CaNbRu (#129) / r2SCAN meta-GGA / μ_Ca: 0.05 Bohr magnetons / μ_Nb: 0.07 Bohr magnetons / μ_Ru: 0.08 Bohr magnetons
TaV5Mn6 (#65) / r2SCAN meta-GGA / μ_Ta: -0.71 Bohr magnetons
La5ZnPb3 (#193) / r2SCAN meta-GGA / μ_Zn: 0.11 Bohr magnetons / μ_Pb: -0.06 Bohr magnetons
Na4UMo4O16 (#88) / r²SCAN+U / μ_U: 1.71 Bohr magnetons
Li2FePuO6 (#146) / r²SCAN+U / μ_Fe: 3.91 Bohr magnetons / μ_Pu: 1.57 Bohr magnetons
CsCuPuS3 (#63) / r²SCAN+rVV10 / μ_Cu: -0.11 Bohr magnetons / μ_Pu: 4.10 Bohr magnetons
ZrRh2Au (#123) / r2SCAN meta-GGA / μ_Zr: -0.04 Bohr magnetons / μ_Rh: 0.20 Bohr magnetons / μ_Au: 0.05 Bohr magnetons
BaCuAmS3 (Cmcm) / r2SCAN meta-GGA / μ_Cu: -0.07 Bohr magnetons / μ_Am: 5.88 Bohr magnetons
Na2PbPuCl8 (P2/m) / r²SCAN+U / μ_Pu: 3.89 Bohr magnetons
NpPuI6 (#15) / r²SCAN+rVV10 / μ_Np: 3.83 Bohr magnetons / μ_Pu: 4.94 Bohr magnetons
Mg30FeCrO32 (#47) / r²SCAN+U / μ_Fe: 3.42 Bohr magnetons / μ_Cr: -3.14 Bohr magnetons
CuCr2O5 (#15) / r²SCAN+U / μ_Cu: -0.58 Bohr magnetons / μ_Cr: 1.81 Bohr magnetons
K3PaPu3Se8 (R-3m) / r²SCAN+rVV10 / μ_Pa: 0.90 Bohr magnetons / μ_Pu: 4.85 Bohr magnetons
Ce2U2O7 (Fd-3m) / r²SCAN+U / μ_Ce: 0.94 Bohr magnetons / μ_U: 1.64 Bohr magnetons
ZrMn5P3 (#11) / r2SCAN meta-GGA / μ_Zr: -0.04 Bohr magnetons
Sc2TaCo3 (Cmmm) / r2SCAN meta-GGA / μ_Sc: -0.26 Bohr magnetons / μ_Ta: -0.22 Bohr magnetons
Yb2SnNbO6 (#12) / r2SCAN meta-GGA / μ_Yb: 0.51 Bohr magnetons
C7H17EuO11 (#2) / r²SCAN+rVV10 / μ_Eu: 5.96 Bohr magnetons
Nb2CoP (#11) / r2SCAN meta-GGA / μ_Co: 0.57 Bohr magnetons
V5Fe6Al (#71) / r2SCAN meta-GGA / μ_Al: -0.06 Bohr magnetons
YTiCo11 (Imm2) / r2SCAN meta-GGA / μ_Y: -0.24 Bohr magnetons / μ_Ti: -0.58 Bohr magnetons
Nb5Co4P4 (#87) / r2SCAN meta-GGA / μ_Co: 1.22 Bohr magnetons
Mn5FeCo6 (#65) / r2SCAN meta-GGA / μ_Fe: 3.00 Bohr magnetons
RbFeScF6 (C2) / r²SCAN+U / μ_Fe: 3.49 Bohr magnetons